formula & space group & case & theory & average displacement of first-nearest-neighbor atoms away from the defect site [Å] & largest displacement of a host atom [Å] \\
\hline
ordered GeS$_{0.5}$Se$_{0.5}$ & Pmn2$_1$ & neutral Se on the S site (site 1 of 2), 32-atom cell & rev-vdW-DF2 & 0.084 & 0.088 \\
GeSi7 & P-43m & neutral Si-on-Ge antisite, 32-atom cell & PBE & -0.043 & 0.043 \\
CaPd$_2$As$_2$ & I4/mmm & neutral As on the Pd site, 25-atom cell & r²SCAN & 0.281 & 0.290 \\
Hf$_2$InC MAX phase & - & neutral Hf on the In site, 32-atom cell & PBE & 0.003 & 0.042 \\
Si2CGe & P3m1 & neutral Si-on-C antisite, 36-atom cell & PBEsol & 0.309 & 0.346 \\
MgScSe$_2$I & I-4m2 & neutral I vacancy, 25-atom cell & PBEsol & 0.212 & 0.217 \\
NbWSSe3 & P3m1 & neutral Se vacancy (site 2 of 3), 24-atom cell & rev-vdW-DF2 & -0.050 & 0.062 \\
YCuZnP2 & P3m1 & neutral Cu vacancy, 30-atom cell & PBEsol & 0.026 & 0.066 \\
Mg$_2$ZnO$_3$ & P-3m1 & neutral Mg on the Zn site, 24-atom cell & PBE & -0.024 & 0.024 \\
ordered Ge$_{0.5}$Si$_{2.5}$N$_4$ & Pm & neutral Ge on the Si site (site 2 of 5), 28-atom cell & PBE & 0.080 & 0.090 \\
WGeSi & I4mm & neutral W on the Ge site, 27-atom cell & PBEsol & -0.015 & 0.060 \\
Zr$_2$CN & P4/mmm & neutral C vacancy, 32-atom cell & PBEsol & 0.082 & 0.089 \\
ordered Mg$_{0.5}$Zn$_{0.5}$O & Pmn2$_1$ & neutral Zn on the Mg site, under +2% of biaxial strain in the (001) plane ({0001} on the underlying hexagonal axes), 32-atom cell & PBEsol & 0.009 & 0.036 \\
ordered TiSi$_{0.5}$Ge$_{0.5}$ & Pmmm & neutral Si vacancy, 32-atom cell & PBE & -0.021 & 0.125 \\
Nb$_2$CuAl & Pmmm & neutral Nb on the Al site, 32-atom cell & PBEsol & -0.001 & 0.082 \\
ordered Sn$_{0.0625}$Si$_{0.4375}$Ge$_{0.5}$ & P1 & neutral Si vacancy (site 6 of 7), 32-atom cell & PBE & -0.304 & 0.525 \\